Crystal	Symmetry	Case	Method	Remark	Result
SnBi2FeO6	No. 8	-	PBE	not the ground state	density of states within about 0.2 eV of the Fermi level 0.184 states/eV per atom; spin polarisation near the Fermi level -76.25 %; largest spin moment on one atom 3.276 μB
Al2RhRu	No. 225	-	PBE	-	density of states within about 0.2 eV of the Fermi level 0.292 states/eV per atom; mean Fermi velocity 7.959 10⁵ m/s; energy relative to the P2/m structure -3.52 meV/atom
Mn3Fe4Co	C2/m	+1% uniaxial strain along [100]	PBEsol	-	density of states within about 0.2 eV of the Fermi level 0.979 states/eV per atom; spin polarisation near the Fermi level 45.61 %; largest spin moment on one atom 2.381 μB; energy relative to the unstrained cell 1.021 meV/atom; uniaxial stress, positive in tension 3.078 GPa
CuIr	No. 221	-	r2SCAN	doubtful	density of states within about 0.2 eV of the Fermi level 0.821 states/eV per atom; largest spin moment on one atom 0.730 μB
hcp Ru	-	(10-10) in-plane biaxial strain of -0.75%	rSCAN	-	density of states within about 0.2 eV of the Fermi level 0.768 states/eV per atom; mean Fermi velocity 6.778 10⁵ m/s
Mg2TiGeSe6	R3	-	PBE	doubtful	density of states within about 0.2 eV of the Fermi level 0.088 states/eV per atom
MnP-type CrP	-	-4.5% equibiaxial strain in (100), other strain components zero	AM05	-	density of states within about 0.2 eV of the Fermi level 0.697 states/eV per atom
Cd3S2Se	No. 139	-	LDA	doubtful	density of states within about 0.2 eV of the Fermi level 0.133 states/eV per atom
ordered Cs0.5K0.5Cr2As2	No. 12	pressurized to 1 GPa	LAK	-	density of states within about 0.2 eV of the Fermi level 0.337 states/eV per atom
CuIn2Sn2	C2/c	-4.5% uniaxial strain along [010], other dimensions held	PBEsol	doubtful: the k-mesh, or the interpolation on it, may be too coarse	density of states within about 0.2 eV of the Fermi level 0.425 states/eV per atom
MoMnP2	No. 164	-	PBEsol	-	density of states within about 0.2 eV of the Fermi level 0.475 states/eV per atom; mean Fermi velocity 3.940 10⁵ m/s; spin polarisation near the Fermi level -2.95 %; largest spin moment on one atom 1.531 μB
IrTi3Si4	No. 6	(001) in-plane biaxial strain of +1%	PBEsol	-	density of states within about 0.2 eV of the Fermi level 0.552 states/eV per atom; energy relative to the unstrained cell 2.027 meV/atom; mean in-plane stress, positive in tension 2.444 GPa